DFT results

crystal; space group; system; method; result
Ag2GeSSe2; Cmc21; +2.4% biaxial strain in the (001) plane; HSE; "distance from silver to the furthest atom in its first coordination sphere 2.783 angstrom; lattice strain perpendicular to the (001) planes -2.119 %"
silver pyrosilicate; P2/c; -; r²SCAN; distance from silver to the furthest atom in its first coordination sphere 2.495 angstrom
BaYAgSe3; Cmcm; -; r²SCAN; distance from silver to the furthest atom in its first coordination sphere 2.645 angstrom
Ag2ZnGa2S5; Cm; -1.5% biaxial strain in the (001) plane; r²SCAN; "distance from silver to the furthest atom in its first coordination sphere 2.553 angstrom; lattice strain perpendicular to the (001) planes 1.746 %"
Pd4Ag5; Immm; (100) in-plane biaxial strain of -1.5%; r²SCAN; "distance from silver to the furthest atom in its first coordination sphere 2.900 angstrom; lattice strain perpendicular to the (100) planes 1.589 %"
Ag5Sn2; P-1; +1.6% biaxial strain in the (010) plane; r²SCAN; "distance from silver to the furthest atom in its first coordination sphere 3.227 angstrom; lattice strain perpendicular to the (010) planes -1.888 %"
Yb2AgAuIn4; Amm2; -1.5% uniaxial strain along [010]; r²SCAN; "distance from silver to the furthest atom in its first coordination sphere 3.236 angstrom; mean transverse normal strain 0.600 %"
Ag2HgSnSe4; Pmn2_1; uniaxial strain ∥ [010]: +2%; r²SCAN; "distance from silver to the furthest atom in its first coordination sphere 2.688 angstrom; mean transverse normal strain -0.734 %"
Ag7Zn3; C2/m; -1% biaxial strain in the (001) plane; r²SCAN; "distance from silver to the furthest atom in its first coordination sphere 2.942 angstrom; lattice strain perpendicular to the (001) planes 1.387 %"
SrLaAgSe3; C2/m; +0.75% biaxial strain in the (010) plane; HSE; "distance from silver to the furthest atom in its first coordination sphere 2.784 angstrom; lattice strain perpendicular to the (010) planes -0.478 %"
Ag2PdO2; Immm; (010) in-plane biaxial strain of +1%; r²SCAN; "distance from silver to the furthest atom in its first coordination sphere 2.262 angstrom; lattice strain perpendicular to the (010) planes -0.767 %"
MnAg2; C2/m; (010) in-plane biaxial strain of +1%; GGA-PBEsol; "distance from silver to the furthest atom in its first coordination sphere 2.937 angstrom; lattice strain perpendicular to the (010) planes -1.531 %"
Ag2CuF4; Cmce; (001) in-plane biaxial strain of -0.5%; r²SCAN; "distance from silver to the furthest atom in its first coordination sphere 2.516 angstrom; lattice strain perpendicular to the (001) planes 0.960 %"
AgCuSe6; C2/m; (100) in-plane biaxial strain of +2%; r2SCAN+rVV10; "distance from silver to the furthest atom in its first coordination sphere 2.627 angstrom; lattice strain perpendicular to the (100) planes -2.027 %"
CsRbAg6Te4; C2/m; uniaxial strain ∥ [001]: -0.8%; HSE; "distance from silver to the furthest atom in its first coordination sphere 3.085 angstrom; mean transverse normal strain 0.355 %"
Mg2AgF5; Cmcm; -1% biaxial strain in the (001) plane; HSE; "distance from silver to the furthest atom in its first coordination sphere 2.436 angstrom; lattice strain perpendicular to the (001) planes 0.866 %"
CsAgS3; C2/c; (001) in-plane biaxial strain of +1%; HSE; "distance from silver to the furthest atom in its first coordination sphere 2.369 angstrom; lattice strain perpendicular to the (001) planes -0.844 %"
weberite-type Ag2Te2O7; -; (001) in-plane biaxial strain of +1.5%; r²SCAN; "distance from silver to the furthest atom in its first coordination sphere 2.763 angstrom; lattice strain perpendicular to the (001) planes -1.548 %"
silver metasilicate; P2_12_12_1; -; r²SCAN; distance from silver to the furthest atom in its first coordination sphere 2.902 angstrom
BaLuAgS3; Cmcm; (001) in-plane biaxial strain of -1%; r²SCAN; "distance from silver to the furthest atom in its first coordination sphere 2.509 angstrom; lattice strain perpendicular to the (001) planes 0.529 %"
Ru4Cu3Ag2; Imm2; at 6 GPa; r²SCAN; "distance from silver to the furthest atom in its first coordination sphere 2.808 angstrom; volume change -2.727 %"